Computed values

crystal & space group & system & functional & formation energy [eV] \\
\hline
CaBi2Te4 & R-3m & neutral Te vacancy, Te-rich & r2SCAN+rVV10 & 2.09 \\
GeSiO4 & Cmcm & neutral O vacancy, O-rich & HSE06 & 4.34 \\
BaGaN & P4/nmm & neutral N vacancy, N-rich & r2SCAN & 1.29 \\
MgHgSe2 & I-42d & neutral missing selenium atom, Se-rich regime & r2SCAN+rVV10 & 2.34 \\